DFT results

Task: estimate the r2SCAN+U result for RbCrMoF6 (space group C2/c).
Answer: electrons per atom (filled shells, Rb 4p) 6.0, band centre from the valence band top (filled shells, Rb 4p) -10.75 eV, electrons per atom (filled shells, Cr 3d) 4.3, band centre from the valence band top (filled shells, Cr 3d) -1.67 eV, electrons per atom (filled shells, Mo 4d) 3.8 and band centre from the valence band top (filled shells, Mo 4d) -4.09 eV

Task: estimate the r2SCAN result for Hg(PF6)I (space group P1).
Answer: r2SCAN gap without the coupling 2.07 eV

Q: What does r2SCAN give for Mn3GeN (space group Cmcm)?
A: The quadrupole coupling size (N) is 0.471 MHz and the highest NQR line (N) is 0.415 MHz.

Task: estimate the r2SCAN result for Ca2Cu3Ga4Si (space group P-4m2).
Answer: absorption of a small sphere in water (400 to 700 nm) 17 μm²/μm³ and absorption of a small sphere in water (700 to 1350 nm) 6.6 μm²/μm³